trigonal Cs3AcNp2O9 in P-3m1, No. 164 by r2SCAN+U => magnitude of the spin contribution to the neptunium magnetic moment in the presence of SOC 1.02 μB
monoclinic Tl3YBi2S6 in C2/m, No. 12 by r2SCAN+rVV10 => VB1–VB2 splitting 0.64 eV
triclinic BaAsF5 in P-1, No. 2 by r2SCAN => elastic constant C11 70.0 GPa, elastic constant C12 26.7 GPa, elastic constant C13 24.8 GPa, elastic constant C22 44.9 GPa, elastic constant C23 18.7 GPa, elastic constant C33 57.5 GPa
orthorhombic Cs2PtP2 in Cmcm, No. 63 by r2SCAN+SOC => spin splitting ΔEVB 0.00 meV, valence-band spin-splitting constant 0.00 eV Å, conduction band spin-splitting energy 0.00 meV, conduction-band spin-splitting coefficient α 0.00 eV Å
Ti4MnCo in P4/mmm by r2SCAN => electronic density of states at the Fermi level N(EF) 0.92 per eV per atom
tetragonal V2CrRh9 in P4/mmm, No. 123 by r2SCAN => free-carrier plasma frequency 4.94 eV, √⟨v_F²⟩ 4.01 ×10⁵ m/s, λ × ρ0 9.00 ×10⁻¹⁶ Ω m², lowest plasma frequency ωp 4.43 eV, largest intraband plasma frequency 5.18 eV, ρ × λ (best axis) 8.24 ×10⁻¹⁶ Ω m²
monoclinic Sr4PdZn in C2/c, No. 15 by r2SCAN => ρλ product along the least favorable axis 53.9 ×10⁻¹⁶ Ω m², current spin polarization -17 %
tetragonal Ni2ZnSi in P4/mmm, No. 123 by r2SCAN => unscreened Drude plasma energy 6.41 eV, smallest principal Drude plasma energy ħω_p 5.84 eV, lowest-energy plasmon 18.71 eV, plasmonic FOM (−Re ε/Im ε) at 633 nm 0.36, fraction of incident sunlight absorbed by an opaque specimen 37 %, visible light transmittance of a 10 nm film 40 %
orthorhombic YPa2O6 in Immm, No. 71 by r2SCAN => net magnetic moment μ 0.11 μB/atom
cubic Sr12MgZn6 in Im-3, No. 204 by r2SCAN => distance between nearest zinc atoms 2.51 Å, Sr–Zn nearest-neighbor distance 3.23 Å, Sr–Mg nearest-neighbor distance 4.02 Å
orthorhombic Cr(SH)S in Pnma, No. 62 by r2SCAN => net magnetic moment μ 0.75 μB/atom
monoclinic Pt2Cu3Ga in C2/c, No. 15 by r2SCAN => ρλ product along the least favorable axis 17.3 ×10⁻¹⁶ Ω m²